First-principles data

In3GaSc2N6 in Cm / r²SCAN / Sc–neighbour distance averaged over the 4 closest atoms: 2.106 Å
Ba₂AgSi₃ in Fddd, In-for-Si substitution (site 2 of 2), 1-in-12 replacement / PET-OMat-S (machine-learned potential) / substitution energy: 0.51 eV
Li₇TaO₆ in R3, Ni-for-Li substitution (site 3 of 3), Ni doping level: 7.14% / LDA / a-axis lattice constant: 5.457 Å / length of lattice vector c: 14.43 Å / mean distance between the dopant and its 3 nearest neighbours: 2.090 Å / relative change in volume per atom: 1.113 %
delta′-NbN, (101̄0) facet, thickness t = 5.2 Å / GGA-PBE / surface formation energy: 2.11 J/m²
SnSiTe, sheet / PW91 / average DOS within approximately ±0.4 eV of the Fermi level: 0.461 states/eV per atom
Nb2CN in Pmmn / PET-OMAD-S (machine-learned potential) / V/N: 10.8 Å^3/atom
In in R3̄m, (101̄1) facet, thickness t = 14.4 Å / GGA-PBE / mean nearest-neighbour (NN) spacing: 3.263 Å / vertical distance between the film's topmost and bottommost nuclei: 11.38 Å / shortest interatomic distance: 3.263 Å
Na₂PS₃ in C2/m, neutral P self-interstitial, cell size N_atoms = 36 / GGA-PBE / total spin magnetic moment of the cell: 1 μB / largest local magnetic moment (spin contribution): 0.247 μB
SnGe₃I₈ in R3̄m, free-standing 2D crystal, 2 ML / PBE0@PBE / theoretical direct gap E_g,dir: 3.426 eV
Cd₂HgCl₆, neutral Cd-site vacancy in a sheet, cell size N_atoms = 27 / LDA / theoretical widest band gap in the vicinity of the Fermi level: 2.708 eV / theoretical E_LUMO − E_HOMO: 0.147 eV
Ca2SbCl in P3m1, (11-20) surface, 4.6 Å film / GGA-PBEsol / mean nearest-neighbour (NN) spacing: 2.783 Å / vertical distance between the film's topmost and bottommost nuclei: 2.620 Å / shortest interatomic distance: 2.692 Å
cubic Laves phase LaRu₂, Pt-for-Ru substitution, 1-in-16 replacement / r²SCAN (remark: doubtful: it includes the strain energy of another functional's geometry) / substitution energy: -1.95 eV